| Compound | Case | Functional | Remark | Result |
|---|---|---|---|---|
| methylated amorphous SiO2 (a model of SiOCH), with 2.8 Si-CH3 and 1.4 OH per nm², carrying the product of O-H* + Ru(C6H6)(chd) → O-Ru(C6H6)(chd·H)* | reaction Ru(C6H6)(chd·H)* + H2 → RuH(C6H6)* + chd·H2, 10 Pa gas pressure, 1.45 nm² cell | transition-state theory on ωB97M-V//r2SCAN+rVV10 | not checked against measurements; a lower path may exist; an unconfirmed saddle; one patch of a glass that a learned potential made; the saddle may be that of another motion; the slab may have a lower form; with estimated vibrations | base-10 logarithm of the per-site net rate in s⁻¹ at 150 °C, assuming no competing reactions -14.9; base-10 logarithm of the per-site net rate in s⁻¹ at 250 °C, assuming no competing reactions -11.2; base-10 logarithm of the per-site net rate in s⁻¹ at 350 °C, assuming no competing reactions -8.7; base-10 logarithm of the per-site net rate in s⁻¹ at 450 °C, assuming no competing reactions -6.9 |
| a-Al2O3 slab with 7.2 surface OH per nm² | reaction O-H* + SiMe2(tBu)(NMe2) → O-SiMe2(tBu)* + HNMe2 (SiMe2(tBu)(NMe2) = (tert-butyl)(dimethylamino)dimethylsilane), 10 Pa gas pressure, 1.11 nm² cell | transition-state theory on r2SCAN+rVV10 | this method missed its lab check on sticking probabilities; one patch of a glass that a learned potential made; the saddle may be that of another motion; the slab has a lower form | base-10 logarithm of the per-site net rate in s⁻¹ at 150 °C, assuming no competing reactions -7.5; base-10 logarithm of the per-site net rate in s⁻¹ at 250 °C, assuming no competing reactions -6.8; base-10 logarithm of the per-site net rate in s⁻¹ at 350 °C, assuming no competing reactions -6.4; base-10 logarithm of the per-site net rate in s⁻¹ at 450 °C, assuming no competing reactions -6.0 |
| amorphous HfO2 with 6.7 OH per nm² | reaction CH3S* + H* → MeSH at a full inhibitor layer of methanethiol (bound by MeSH + OH* → CH3S* + H2O; 3.3 per nm²), 1.19 nm² cell | transition-state theory on optB88-vdW//r2SCAN+rVV10 | r2SCAN+rVV10 missed its lab check on layers' densities and losses; an unconfirmed saddle; one patch of a glass that a learned potential made; with estimated vibrations | base-10 logarithm of the per-site net rate in s⁻¹ at 150 °C, assuming no competing reactions -5.8; base-10 logarithm of the per-site net rate in s⁻¹ at 250 °C, assuming no competing reactions -1.4; base-10 logarithm of the per-site net rate in s⁻¹ at 350 °C, assuming no competing reactions 1.5; base-10 logarithm of the per-site net rate in s⁻¹ at 450 °C, assuming no competing reactions 3.6 |
| a-Si3N4 with 4.3 NH2/nm² and 4.3 NH/nm² | reaction N-H* + Ru(EtCp)(NC4H4) → N-Ru(EtCp)* + pyrrole (Ru(EtCp)(NC4H4) = (ethylcyclopentadienyl)(pyrrolyl)ruthenium) at a full inhibitor layer of acetylacetone (enol) (bound by Hacac + NH2* → C5H7O2* + NH3; 3.4 per nm²), less one molecule per cell,, 10 Pa gas pressure, 1.16 nm² cell | transition-state theory on optB88-vdW//r2SCAN+rVV10 | not checked against measurements; its edge-sharing tetrahedra may be unusually reactive; one patch of a glass that a learned potential made; the slab has a lower form; with estimated vibrations | base-10 logarithm of the per-site net rate in s⁻¹ at 150 °C, assuming no competing reactions -17.4; base-10 logarithm of the per-site net rate in s⁻¹ at 250 °C, assuming no competing reactions -14.4; base-10 logarithm of the per-site net rate in s⁻¹ at 350 °C, assuming no competing reactions -12.4 |
| clean W(110) surface | reaction Hf(MeCp)2Me2 → C14H19Hf* + H* (by C-H scission; Hf(MeCp)2Me2 = dimethylbis(methylcyclopentadienyl)hafnium) at a full inhibitor layer of aniline (bound by aniline → C6H6N* + ½ H2; 2.0 per nm²), 10 Pa gas pressure, 1.48 nm² cell | transition-state theory on optB88-vdW//r2SCAN+rVV10 | not checked against measurements; an unconfirmed saddle; assumes that the H is carried off; with estimated vibrations | base-10 logarithm of the per-site net rate in s⁻¹ at 150 °C, assuming no competing reactions 0.9; base-10 logarithm of the per-site net rate in s⁻¹ at 250 °C, assuming no competing reactions 0.1; base-10 logarithm of the per-site net rate in s⁻¹ at 350 °C, assuming no competing reactions -0.4 |
| clean TiN(100) surface | reaction triazole → C2H3N3* (with its ring open; triazole = 1,2,4-triazole), 10 Pa gas pressure, 1.16 nm² cell | transition-state theory on rev-vdW-DF2//r2SCAN+rVV10 | this method missed its lab check on sticking probabilities; with estimated vibrations | base-10 logarithm of the per-site net rate in s⁻¹ at 150 °C, assuming no competing reactions -2.5; base-10 logarithm of the per-site net rate in s⁻¹ at 250 °C, assuming no competing reactions -2.0; base-10 logarithm of the per-site net rate in s⁻¹ at 350 °C, assuming no competing reactions -1.6; base-10 logarithm of the per-site net rate in s⁻¹ at 450 °C, assuming no competing reactions -1.8 |
| clean Ru(0001) surface | reaction MoO2Cl2 → MoO2Cl* + Cl* at a full inhibitor layer of acetylacetone (enol) (bound by Hacac → C5H7O2* + ½ H2; 2.5 per nm²), less one molecule per cell,, 10 Pa gas pressure, 1.57 nm² cell | transition-state theory on r2SCAN+rVV10 | not checked against measurements; an upper limit; with estimated vibrations | base-10 logarithm of the per-site net rate in s⁻¹ at 250 °C, assuming no competing reactions 4.2; base-10 logarithm of the per-site net rate in s⁻¹ at 400 °C, assuming no competing reactions 4.2; base-10 logarithm of the per-site net rate in s⁻¹ at 550 °C, assuming no competing reactions 4.1 |
| clean Cu(111) surface | reaction AlMe2(OiPr) → C5H12AlO* + H* (by C-H scission; AlMe2(OiPr) = isopropoxodimethylaluminium) at a full inhibitor layer of acetylacetone (enol) (bound by Hacac → C5H7O2* + ½ H2; 2.7 per nm²), 10 Pa gas pressure, 1.48 nm² cell | transition-state theory on r2SCAN+rVV10 | not checked against measurements; the inhibitors move aside, over an unknown barrier; with estimated vibrations | base-10 logarithm of the per-site net rate in s⁻¹ at 150 °C, assuming no competing reactions -11.5; base-10 logarithm of the per-site net rate in s⁻¹ at 250 °C, assuming no competing reactions -8.1; base-10 logarithm of the per-site net rate in s⁻¹ at 350 °C, assuming no competing reactions -7.0 |